DFT results

Ti4PN2 (space group Cmcm) was studied in DFT (r2SCAN), where its modulus of rigidity (G) equals 111 GPa and its elastic modulus (E) equals 284 GPa.

intermetallic SmCu2Ga2 (space group I4/mmm) was studied in DFT (r2SCAN), where its modulus of rigidity (G) equals 39 GPa and its elastic modulus (E) equals 103 GPa.

lanthanum hafnium oxide (La2Hf2O7) (space group P21/c) was studied in DFT (r2SCAN), where its modulus of rigidity (G) equals 35 GPa and its elastic modulus (E) equals 93 GPa.

Zr4CuO2 (space group Cmcm) was studied in DFT (r2SCAN), where its modulus of rigidity (G) equals 82 GPa and its elastic modulus (E) equals 211 GPa.

Within DFT (r2SCAN), BaRhAl4 (space group Pmma) is found to have a modulus of rigidity (G) of 40 GPa and an elastic modulus (E) of 97 GPa.

Sr7Cu44As23 (space group Fm-3m) was studied in DFT (r2SCAN), where its modulus of rigidity (G) equals 35 GPa and its elastic modulus (E) equals 94 GPa.

intermetallic MnCo5Ga4 (space group P4/mmm) was studied in DFT (r2SCAN), where its modulus of rigidity (G) equals 92 GPa and its elastic modulus (E) equals 235 GPa.

wurtzite MgSe (space group P63mc) was studied in DFT (r2SCAN), where its modulus of rigidity (G) equals 17 GPa and its elastic modulus (E) equals 47 GPa.